Computed values

## ZrSi2O6 (C2/c, no. 15), (001) facet, 7.6 Å film
DFT (r2SCAN) results
valence band maximum below the vacuum level: 6.84 eV

## Zn4SnSi3P8 (C2)
M06-SX results
remark: doubtful: it includes the strain energy of another functional's geometry
enthalpy of mixing ΔH_mix from the I-42d end members ZnSnP2 and ZnSiP2: 12.61 meV per atom

## Ta14AuS2 (R-3), Te substituting for S, 1 in 4
hybrid DFT (HSE06) results
electronic DOS in a window of about ±0.4 eV centered on the Fermi energy: 0.496 states/eV per atom

## Fe2Si8As3P5 (P1, no. 1)
hybrid DFT (HSE06) results
crystallographic density D_x: 4.008 g cm⁻³
average nearest-neighbor distance: 2.263 Å
unit-cell parameter a: 6.124 Å
b lattice parameter: 6.292 Å
unit-cell parameter c: 8.606 Å
mean interatomic distance between phosphorus and its 4 nearest neighbouring atoms: 2.299 Å

## intermetallic Ca2Pt2Sn (Immm, no. 71), (100) facet, 6.7 Å film
DFT (PBEsol) results
remark: doubtful
electronic DOS in a window of about ±0.2 eV centered on the Fermi energy: 0.568 states/eV per atom

## intermetallic La4AgGa (P4/mcc, no. 124), neutral antisite gallium on the lanthanum sublattice (Ga_La), 24-atom cell
DFT (r2SCAN) results
mean radial displacement of the defect's first coordination shell (positive outward): -0.077 Å
largest host-atom relaxation distance: 0.398 Å

## potassium hexafluorophosphate (KPF6) (R-3, no. 148), (11-20) facet, 3.7 Å film
HSE12s results
electron affinity χ: 1.22 eV

## Bi2Sb4SeTe8 (Cm)
PET-OMat-S+D3(BJ) (machine-learned potential) results
lowest Γ-point phonon frequency excluding acoustic modes (imaginary reported as negative): 32.34 cm⁻¹

## barium manganese rhodium phosphide BaMnRhP2 (I-4m2, no. 119)
HISS results
electronic DOS in a window of about ±0.2 eV centered on the Fermi energy: 0.357 states/eV per atom

## gold indium germanide Au8In2Ge (Immm, no. 71), (001) facet, 5.9 Å film
DFT (r2SCAN) results
remark: doubtful
work function: 4.65 eV

## Mn4Ir2Co4CuAuAl4 (I-42m, no. 121)
DFT (r2SCAN) results
electronic DOS in a window of about ±0.4 eV centered on the Fermi energy: 0.307 states/eV per atom
spin polarization P close to the Fermi level: 39.95 %
largest atomic spin magnetic moment: 3.589 μB
enthalpy of mixing ΔH_mix from the P-4m2 end members Mn2IrCo2CuAl2 and Mn2IrCo2AuAl2: 2.333 meV per atom

## Zr8In2C3N3 (P-3m1, no. 164), neutral missing nitrogen atom (v_N) (site 2 of 2), 48-atom cell
optB88-vdW results
electronic DOS in a window of about ±0.4 eV centered on the Fermi energy: 0.342 states/eV per atom

## intermetallic Rh2Cu2Zn3 (R-3m, no. 166), (0001) facet, 12.0 Å film
DFT (PBEsol) results
electronic DOS in a window of about ±0.2 eV centered on the Fermi energy: 0.519 states/eV per atom

## Fr3KBr3Cl (Amm2, no. 38)
DFT (r2SCAN) results
θ_D from the mean sound velocity: 104.2 K

## Sr3Pd2Sn3 (C2/m)
DFT (PBEsol) results
unit-cell parameter a: 17.22 Å
b lattice parameter: 4.662 Å
unit-cell parameter c: 5.520 Å
crystallographic density D_x: 6.340 g cm⁻³
average nearest-neighbor distance: 2.911 Å
β (conventional cell): 100.5 degrees

## intermetallic HfZr5GaBi2 (Amm2, no. 38)
rev-vdW-DF2 results
electronic DOS in a window of about ±0.4 eV centered on the Fermi energy: 0.472 states/eV per atom

## intermetallic SrMg8Zn4 (C2/m, no. 12), neutral antisite magnesium on the zinc sublattice (Mg_Zn), 26-atom cell, from the pure elements
optB88-vdW results
remark: doubtful: it includes the strain energy of another functional's geometry
defect formation energy: 0.40 eV

## potassium bismuth oxide K3BiO4 (P-1, no. 2)
hybrid DFT (HSE06) results
calculated largest eigenvalue gap in the neighborhood of the Fermi level: 3.029 eV
calculated energy of the lowest unoccupied state relative to the highest occupied state: 3.029 eV

## cesium iridium fluoride Cs3IrF6 (C2/m, no. 12), (010) facet, 12.8 Å film
DFT (r2SCAN) results
valence band maximum below the vacuum level: 3.80 eV

## intermetallic Ni3Cu3Al2 (P3m1, no. 156), tin-on-aluminum substitution (Sn_Al) (next to 6 Al and 6 Cu), 25% Sn
DFT (r2SCAN) results
electronic DOS in a window of about ±0.4 eV centered on the Fermi energy: 0.638 states/eV per atom
spin polarization P close to the Fermi level: -45.24 %
net spin magnetisation per cell: 3.378 μB
largest atomic spin magnetic moment: 0.809 μB

## intermetallic HfZr3 (Pmm2, no. 25), neutral antisite hafnium on the zirconium sublattice (Hf_Zr) (site 2 of 3), 32-atom cell, Zr-rich
DFT (r2SCAN) results
defect formation energy: -0.01 eV

## intermetallic Ca2PdAu3In2 (P3m1, no. 156), barium-on-calcium substitution (Ba_Ca) (14-fold site), 1 in 8
DFT (PBEsol) results
electronic DOS in a window of about ±0.4 eV centered on the Fermi energy: 0.428 states/eV per atom

## calcium lanthanum telluride CaLa3Te4 (Cmmm, no. 65)
r²SCAN+D4+SOC results
electronic DOS in a window of about ±0.4 eV centered on the Fermi energy: 0.602 states/eV per atom

## WTiMo2Se7S (P1, no. 1), far pair
r²SCAN+D3(BJ) results
unit-cell parameter a: 6.630 Å
b lattice parameter: 6.660 Å
unit-cell parameter c: 13.23 Å
shortest S–S distance: 4.452 Å

## tin ditelluride (SnTe2) (P63mc, no. 186), iodine-on-tellurium substitution (I_Te) (site 1 of 2), 1 in 16
DFT (r2SCAN) results
electronic DOS in a window of about ±0.4 eV centered on the Fermi energy: 0.356 states/eV per atom

## intermetallic Nb3Au2 (I4/mmm, no. 139), lithium-on-gold substitution (Li_Au), 1 in 10
hybrid DFT (HSE06) results
electronic DOS in a window of about ±0.4 eV centered on the Fermi energy: 0.488 states/eV per atom

## intermetallic W2Ni3IrCo2 (Pm, no. 6)
hybrid DFT (HSE06) results
remark: doubtful: the cells may be in different spin or electronic states, so their differences needn't come from the stated change
formation energy from the elements: 0.19 eV atom⁻¹

## hafnium monosulfide (HfS) (I41md, no. 109), (100) facet, 11.8 Å film
BEEF-vdW results
remark: doubtful: it includes the strain energy of another functional's geometry
γ_surf: 1.64 J m-2

## iron aluminum silicide Fe3AlSi2 (P4/mmm, no. 123)
DFT (PBEsol) results
volume per atom: 10.6 A^3/atom

## YCrPt6 (P4/mmm), Pd substituting for Pt (next to 8 Pt and 4 Y), 1 in 24
MACE-MPA-0 (machine-learned potential) results
energy of substitution: 0.10 eV

## BaSrPdAl (R3m), (11-20) surface, 11.0 Å film
r²SCAN+D3(BJ) results
work function: 2.68 eV

## intermetallic NbAu2Ag (P4/mmm, no. 123), (110) facet, 6.1 Å film
DFT (LDA) results
remark: doubtful: it includes the strain energy of another functional's geometry
γ_surf: 1.97 J m-2